Simulation summary

interstitial Zn near the interface of amorphous HfO2 on amorphous In3GaZn2O8, 2.9 Å into the amorphous HfO2 from interface 2, bonded to 5 O at charge +2
functional: HISS
remark: one site in one model; shallow levels aren't counted
stable charge q between the valence and conduction band edges of a-In₃GaZn₂O₈: 2 e